Calculated properties

- Hf2NbGe2(310) surface in P4/mbm, #127: DFT-r2SCAN γ_surf 2.20 J/m2
- CdC2O2N2H6I2 in P-1, #2: r2SCAN+rVV10 net spin moment 0.00 Bohr magnetons per atom
- Nb5Ga4(11-20) surface in P63/mcm, #193: DFT-r2SCAN γ_surf 2.28 J/m2
- ThIr3Si2 in P6/mmm, #191: r2SCAN+rVV10 V/N 16.5 Å3/atom